{"formula": "AlH3(N(CH3)3) adsorbed on Al-terminated D023-ZrAl3(110)", "xc": "rev-vdW-DF2", "remark": "some starts fell apart, so it may be short-lived", "zero-point energy change on adsorption [eV]": 0.01, "net Bader charge on the adsorbate [e]": -1.15, "work function change on adsorption (one adsorbate per 1.47 nm²) [eV]": -0.97, "highest harmonic wavenumber of the adsorbate [cm-1]": 3051}
{"formula": "Cu(hfac)(vtms) adsorbed on Al/Cu-terminated θ-CuAl2(101)", "case": "hfac: hexafluoroacetylacetonate, vtms: vinyltrimethylsilane, SiC5H12", "xc": "rev-vdW-DF2", "remark": "some starts fell apart, so it may be short-lived", "zero-point energy change on adsorption [eV]": -0.07, "net Bader charge on the adsorbate [e]": -1.57, "work function change on adsorption (one adsorbate per 1.88 nm²) [eV]": -0.20, "highest harmonic wavenumber of the adsorbate [cm-1]": 3125}